Calculations on CrFeAlB2 (Amm2) with DFT-r2SCAN yield an on-site magnetic moment m_Cr of -0.42 μB and an on-site magnetic moment m_Fe of 1.52 μB.
Calculations on SnGa2Ba5 (I4/mcm) with DFT-r2SCAN yield an on-site magnetic moment m_Ga of 0.05 μB.